Q: What does r²SCAN on HSE06 geometries give for Al on Zr's site next to Sc on Zr's site in monoclinic ZrO2 (P21/c) (charge -1, spin 1/2, about C1 symmetry, nucleus: O with 1 Al at 2.05 Å, 1 Zr at 2.31 Å and 1 Sc at 2.37 Å, with the most spin) (remark: this charge is never the stable one; in a test radical the isotropic part was over 25% off the all-electron value)?
A: The isotropic ¹⁷O HFCC is -98.8 MHz and the ¹⁷O anisotropic hfi parameter (A∥ − a)/2 is -123 MHz.

Q: What does DD-r²SCAN give for Ti on Si's site in Si2N2O (Cmc21) (net spin 2 μB at charge -2 and 1 μB at charge -3, in a metastable form at charge -2) (remark: one charge is never the lowest (negative U); such values missed their lab check)?
A: The vertical optical emission energy, conduction band to defect, charge -2 before capture is 1.83 eV, the vertical defect-to-conduction-band transition energy, initial charge -3 is 4.38 eV, the classical (Franck-Condon) emission energy for radiative hole capture at charge -3 is 3.66 eV and the vertical photoionisation energy for hole release from charge state -2 is 6.21 eV.

Q: What does HSE06 give for a substitutional Ca impurity at the Al site complexed with a substitutional Ge impurity at the Al site (CaAl–GeAl) in alpha-Al2O3 (charge -1, spin 1/2, about C3 symmetry, nucleus: O with 3 Al at 1.82 to 1.94 Å and 1 Ge at 2.05 Å, 2.05 Å from the atom with the most spin, mean of 3 alike) (remark: this charge is never the stable one)?
A: The p-projected spin magnetization within the atom's PAW sphere is 0.088 electrons.

Q: What does HSE06 give for a substitutional F impurity at the O site complexed with a Zr monovacancy (FO–VZr) in zircon-type O4SiZr (charge 0, spin 1/2, about C1 symmetry, nucleus: Zr with 8 O at 2.13 to 2.28 Å, 4.16 Å from the atom with the most spin) (remark: this charge is never the stable one; the isotropic part is numerically unsure by about 3 MHz; the isotropic part lacks core polarization)?
A: The ⁹¹Zr hyperfine interaction tensor eigenvalue closest to zero is 0.59 MHz, the intermediate-magnitude principal value of the ⁹¹Zr hyperfine tensor is 0.88 MHz and the A(⁹¹Zr) principal value (largest in magnitude) is 1.15 MHz.

Q: What does r²SCAN give for a free-standing 1.29 nm diameter [100] nanowire of Al3Ti (I4/mmm) (D022 structure, 32 atoms per repeat, as Al24Ti8, 300 K, current along the wire) (remark: not checked against measurements; magnetic here, unlike the bulk, perhaps spuriously)?
A: The ballistic conductance at E − EF = -0.2 eV is 7.65 G₀, the ballistic conductance at E − EF = -0.1 eV is 5.31 G₀, the ballistic conductance at E − EF = +0.1 eV is 4.92 G₀ and the ballistic conductance at E − EF = +0.2 eV is 4.12 G₀.

Q: What does harmonic transition-state theory on optB88-vdW//rev-vdW-DF2 give for the dissociation of adsorbed Mo(C6H6)2 into adsorbed Mo(C6H6) and C6H6 on Si-terminated hexagonal MoSi2(10-11) (remark: the same calculation in rev-vdW-DF2 missed its lab check on barriers; DFT didn't follow the whole path)?
A: The log10 of the forward rate constant in s⁻¹ at 200 °C is 1.8, the log10 of the forward rate constant in s⁻¹ at 300 °C is 3.7, the log10 of the forward rate constant in s⁻¹ at 400 °C is 5.1, the log10(k_rev/s⁻¹) at 300 °C, per site at unit coverages is -16.0 and the log10 of the reaction probability per incident gas molecule at 300 °C is -1.7.

Q: What does PBEsol on HSE06 geometries give for a substitutional Mn impurity at the Si site (MnSi) in β-CSi (3C polytype, charge -1, spin 2, about Cs symmetry, nucleus: Si with 4 C at 1.83 to 1.89 Å, 3.11 Å from the atom with the most spin)?
A: The local spin population from Voronoi analysis is 0.031 electrons.

Task: estimate the r²SCAN result for an In atom (bonded to 5 O; 3.94 Å from the defect) at an O vacancy (charge +2; the missing O was bonded to 1 In, 1 Ga and 2 Zn; nearest metals Ga at 2.0 Å, Zn at 2.1 Å, Zn at 2.5 Å, In at 2.7 Å and Ga at 3.5 Å) in amorphous mixed oxide of indium, gallium and zinc in the atomic proportions 1:3:2 (remark: not checked against measurements; a learned potential made the glass; includes a lasting rearrangement of the glass; without the cell's charged background, about 0.2 eV higher per unit of positive charge; with the core hole its sign may differ).
Answer: initial-state contribution to the In 1s binding energy shift from the average over In atoms in the defect-free film 0.08 eV and defect-induced initial-state shift in the In 1s binding energy of the same atom 0.00 eV

Q: What does DD-r²SCAN give for a substitutional Ti impurity at the Al site (TiAl) in rhombohedral AlLaO3 (R-3c) (in its lowest form at each charge) (remark: rough, as the host's stress is far from linear; the supercell may bias an open shell's anisotropy; not checked against measurements)?
A: The slope of the defect formation energy versus biaxial strain in the (001) plane (tensile positive) for charge state 0 is -215 meV/%, the rate of change of the formation energy with uniaxial-stress tensile strain along [100], q = 0, lowest value over orientations is -53 meV/% and the strain derivative of the defect formation energy for uniaxial stress along [100] (tensile strain positive), charge state 0, maximum over defect orientations is -49 meV/%.

Task: estimate the r²SCAN result for Ge diffusion along the coincidence interface of Cu(111) with Ta-terminated WC-type TaN(0001) (matched at 4:3 surface cells, rotated by 30°, TaN strained by -0.6% and -0.6%) (remark: this method missed its lab check; an idealized interface).
Answer: [-101] diffusion activation energy, migration plus any defect formation 0.95 eV and [1-21] diffusion activation energy, migration plus any defect formation 0.95 eV

Q: What does r²SCAN+rVV10//rev-vdW-DF2 give for atomic N adsorbed on Al/Cu-terminated θ-CuAl2(101) (remark: the same calculation in rev-vdW-DF2 missed its lab check; the surface itself rearranges)?
A: The formation energy (reference species: NH3(g), H2(g)) is -0.30 eV.

Q: What does r²SCAN+rVV10 give for the (0001) surface of GaN, three quarters of its topmost gallium atoms capped by NH2 and the remainder by NH3, following adsorption of 3.8 HCl per square nanometer (1.05 nm² cell) (remark: a rebuilt layer, which a real surface needn't reach; the polar slab has an unscreened field)?
A: The average Bader charge, before surface modification, on surface N atoms that receive 1 added H is -1.54 e, the ⟨q_Bader⟩ after modification, surface N coordinated by 1 added H is -1.44 e, the mean N–Ga back-bond length before modification, for back bonds that stay intact, surface N bonded to 1 of the added H is 1.944 angstrom and the avg. N-Ga back bond length, modified surface, intact bonds, surface N with 1 added H is 1.947 angstrom.

Q: What does DD-PBE0 on r²SCAN geometries give for a single Sn interstitial in silicon-rich amorphous SiN:H with 13% H content (charge +1, Fermi level at mid-gap, mean over cells' lowest sites) (remark: not checked against measurements; the glass is a bond-switching model)?
A: The insertion energy relative to an isolated Sn atom is -0.44 eV.

Task: estimate the PBEsol ΔSCF on HSE06 geometries result for an O atom (bonded to 3 Zr at 2.00 to 2.21 Å; 4.8 Å from the defect's centre; 2.4 Å into the amorphous ZrO2 from the interface) at interstitial H (charge -1; 4.0 Å into the amorphous ZrO2 from the interface) in a stack of a-ZrO2/a-Al2O3 stack (remark: atoms' shifts narrowly missed their lab check; one small model of the interface; includes a wider rearrangement of the stack).
Answer: XPS binding-energy shift of O 1s from the same atom's defect-free value -0.46 eV, initial-state component of the O 1s CLS vs. the same atom in the defect-free cell -0.48 eV and final-state term of ΔEB(O 1s) relative to the same atom in the defect-free model 0.02 eV

Task: estimate the HSE06 result for an O vacancy near the o-Hf0.5Zr0.5O2(100)/a-Al2O3 interface (2.8 Å into the orthorhombic Hf0.5Zr0.5O2 from interface 2, at a site bonded to 2 Hf + 2 Zr) (remark: one site in one model; this method missed its lab check).
Answer: isotropic Zr-91 hyperfine coupling constant of the atom with the largest spin density, charge state +1 -58.9 MHz

Q: What does r²SCAN on HSE06 geometries give for Li on C's site in C (Fd-3m) (charge -1, spin 1, about Cs symmetry, nucleus: C with 4 C at 1.53 to 1.55 Å, 2.38 Å from the atom with the most spin, mean of 2 alike)?
A: The local spin population from Voronoi analysis is 0.035 electrons.